When BaSr2LaRuZnO8 (space group Amm2) is calculated with hybrid DFT (HSE06), the mean nearest-neighbor distance d$_{NN}$(Ba) is 2.567 Å.